First-principles data

[r²SCANh] triclinic Ag16Hg7PdGe8S32 (P1): volume per atom = 22.9 Å^3/atom
[derived from HSE06, and from the study of a defect (r²SCAN, against HSE06's band edges, with one trapped carrier's self-interaction removed), and from the study of a defect (r²SCAN, against HSE06's band edges)] monoclinic Ga2Ge2O7 (P2_1/c), H_i: E_form(H⁺) at the H donor level = 1.37 eV
[r2SCAN meta-GGA] tetragonal VCr2(101) surface (I4/mmm): surface formation energy = 2.57 J m-2
[r²SCAN+rVV10] monoclinic La2GaN3(010) surface (C2/c) (remark: about 1.5 eV more on a face of like energy): ionisation energy I at the semilocal level = 2.51 eV, electron affinity (semilocal DFT) = 0.44 eV
[r2SCAN meta-GGA] tetragonal FeCo5Ga4 (P4/mmm): crystal density = 8.98 g/cm^3, signed distance to the hull of all other phases (positive above) = 14 meV per atom, atomisation energy per atom = 4.17 eV atom⁻¹, electronic DOS g(EF) = 0.26 per eV per atom
[HSE06 hybrid DFT] rhombohedral Pb4Ho3LuO14 (R-3m) (remark: 4f levels left out): calculated energy gap = 2.24 eV
[r2SCAN meta-GGA] trigonal Zr2GeO6 (P321): volume per atom = 11.5 Å^3/atom
[r²SCANh] orthorhombic Ti15TeO32 (Fmm2): calculated energy gap = 1.79 eV
[HSE06+D3] rhombohedral Al2S3 (R3m): calculated lowest direct bandgap = 3.32 eV [measured: Al2S3 (α, P61): band gap 4.1 eV (300 K)]
[HSE06 hybrid DFT] orthorhombic ReN2H (Pmn2_1): calculated energy gap = 0.41 eV
[r²SCAN+rVV10] rhombohedral Sn4As3 (R-3m): G = 37 GPa, Young's modulus E = 91 GPa
[HSE06 hybrid DFT] Cs2AgInCl6 double perovskite: calculated energy gap = 2.37 eV